At the HISS level, an As dangling bond (backed by one As, one Ga and one In) near the interface of Al2O3 on As-terminated In0.5Ga0.5As(001) (1.4 Å into the In0.5Ga0.5As from interface 2, the lower As-terminated (001) face of In0.5Ga0.5As against Al2O3, total charge 0, reaction: among the atoms of As• + H2O, a step that breaks O-H and forms As-H) (remark: one path at one site in one model; a more direct path may be much lower; not checked against measurements) shows an energy of the transition state relative to the neutral dangling bond alone and H2O in the gas of -0.53 eV.

At the LC-ωPBE level, a Si dangling bond bonded to two O atoms and one Si atom near the interface between SiO2 and Si(110) (1.4 Å into the amorphous SiO2 from interface 1, total charge 0, reaction: Si• + H2O → Si-OH + H) (remark: one path at one site in one model; the released atom ends up bonded, not free; an end point may not be fully relaxed; more than one step, with one saddle converged; not checked against measurements) shows an energy of the transition state relative to the neutral dangling bond alone and H2O in the gas of 0.57 eV.